With HSE06, we obtain for a neutral P interstitial in Ga4Al2PAs5 [P1] (24-atom cell, from the pure elements) (remark: doubtful: it includes the strain energy of another functional's geometry) a formation energy of 3.45 eV.
Calculations on a (110) slab of Ba2CaO6Ru [Fm-3m, cubic] (film thickness 8.8 Å) with HSE06 (remark: not the ground state; doubtful: the run may have ended in a false, metastable or unconverged electronic or spin state) yield a calculated band gap of 0.00 eV.
With r²SCAN, we obtain for the (10-10) surface of RhZn2Al6 [P-62m] (6.1 Å film) a mean distance to the nearest neighbour of 2.603 Å, a distance between the film's outermost nuclei of 4.650 Å and a shortest distance between two atoms of 2.553 Å.
With r²SCAN, we obtain for the Pt_Ir defect (5-fold site) in GeIr2LaSn [Cmme, orthorhombic] (sublattice concentration 1/12) a density of states within about 0.4 eV of the Fermi level of 0.508 states/eV per atom.
With HSEsol, we obtain for a two-dimensional structure of GeInTe3 [R-3, rhombohedral] (number of layers: 2) a calculated band gap of 1.38 eV.
With HSE06, we obtain for the P_Sb defect in AuNa2Sb [Cmcm, orthorhombic] (sublattice concentration 1/8) a calculated widest gap near the Fermi level of 0.650 eV and a calculated gap between filled and empty levels of 0.650 eV.
With HSE06, we obtain for ordered Ba0.2Ca0.8Te [C2/m, monoclinic] a shortest distance between two atoms of 3.164 Å.
Calculations on Cs2OsCl5Br [I4mm] with HSE06 yield a net magnetic moment of 0.22 μB/atom.
Calculations on the Se_P defect in AlP [P4_2/mnm, tetragonal] (sublattice concentration 1/32) with r²SCAN yield a lattice constant a of 6.649 Å, a lattice constant c of 3.903 Å, a mean distance from the doped site to its 4 nearest neighbours of 2.521 Å and a change in volume per atom of 0.327 %.
With EV93, we obtain for a (010) slab of ordered Ga0.5Al0.5N [Pna2_1, orthorhombic] (film thickness 9.4 Å) an electron affinity of 2.70 eV.
Calculations on a (010) slab of O7Ti2V2 [C2/m, monoclinic] (film thickness 4.3 Å) with r²SCAN yield a net magnetic moment of 0.36 μB/atom.
Calculations on the neutral Cu_Zn defect in Cu2O4Zn [C2/c, monoclinic] (28-atom host supercell) with GGA-PBEsol yield a calculated widest gap near the Fermi level of 0.319 eV.
With HSE06, we obtain for Cu2CdSiSe2Te2 [C2] a calculated widest gap near the Fermi level of 1.235 eV and a calculated gap between filled and empty levels of 1.235 eV.
Calculations on Ir3Rh3Pt2Al8 [Fmm2] with r²SCAN yield a volume of 13.6 Å³/atom.
With HISS, we obtain for a (0001) slab of Ir2Pt [P-3m1, trigonal] (film thickness 13.4 Å) a work function of 5.60 eV.
With MEAM (force field), we obtain for the (001) surface of Cr2Fe5 [I4/mmm] (9.6 Å film) a surface energy of 2.23 J/m2.
With HISS, we obtain for LaO6Sr2Ta [P2_1/c, monoclinic] a calculated widest gap near the Fermi level of 6.117 eV and a calculated gap between filled and empty levels of 6.117 eV.
With vdW-DF-cx, we obtain for Hg substituting for Ag in Ag4SSe [P4mm] (1 in 16) a net spin moment of the cell of 0.925 μB and a largest spin moment on one atom of 0.153 μB.
With r²SCAN, we obtain for ordered Cd0.5Zn0.5Te [Pmc2_1, orthorhombic] a volume of 31.8 Å³/atom.
Calculations on the (11-20) surface of FeCo6Pd [P3m1] (5.0 Å film) with EAM (force field) yield a surface energy of 2.06 J/m2.
Calculations on the Ga_Si defect in PdSiZr [Pnma, orthorhombic] (sublattice concentration 1/8) with r²SCAN yield a substitution energy of 0.81 eV.
With HSE06, we obtain for the neutral Cd_Zn defect in ordered Mg0.2Cd0.4Zn0.4O [Cm, monoclinic] (30-atom host supercell) a calculated widest gap near the Fermi level of 1.881 eV and a calculated gap between filled and empty levels of 1.881 eV.
With HSE06, we obtain for the neutral V_As defect (site 2 of 3) in ordered In0.125Ga0.875P0.25As0.75 [Cmm2, orthorhombic] (32-atom cell, chemical potentials of the pure elements) (remark: doubtful: it includes the strain energy of another functional's geometry) a formation energy of 3.10 eV.
With HSE06, we obtain for a (110) slab of CrMo2W [P4/mmm, tetragonal] (film thickness 6.5 Å) (remark: doubtful: it includes the strain energy of another functional's geometry) a surface energy of 3.53 J/m2.
Calculations on a neutral C interstitial in CaAg6In6 [C2/m] (26-atom cell) with SOGGA yield a density of states within about 0.4 eV of the Fermi level of 0.329 states/eV per atom.
With PET-OMAD-S (machine-learned potential), we obtain for AlPt6Zn8 [R-3, rhombohedral] a lowest optical phonon at the zone centre (negative if imaginary) of 34.34 cm⁻¹.
With r²SCAN, we obtain for the (010) surface of Fe2CoPt3 [Cmmm] (11.4 Å film) a work function of 4.84 eV.
Calculations on Al3Hf3Pd2 [P-62m, hexagonal] with rev-vdW-DF2 yield a density of states within about 0.4 eV of the Fermi level of 0.577 states/eV per atom.
Calculations on Cs2F4InK [Cm, monoclinic] with LDA yield a volume of 22.3 Å³/atom.
Calculations on the neutral V_Ti defect (site 3 of 3) in Si8Ti5W3 [Pmm2, orthorhombic] (32-atom cell, chemical potentials of the pure elements) with optB88-vdW (remark: doubtful: it includes the strain energy of another functional's geometry) yield a formation energy of 2.32 eV.
With GGA-PBEsol, we obtain for a (110) slab of La4Mg3Sc [P4/mmm, tetragonal] (film thickness 8.2 Å) (remark: doubtful: the cells may differ in a second way, such as a distortion that only some of them made, so their differences needn't come from the stated change) a work function of 3.24 eV.
With r²SCAN, we obtain for a (110) slab of ordered InAs0.5Sb0.5 [I-42d, tetragonal] (film thickness 8.9 Å) an ionization energy of 4.96 eV.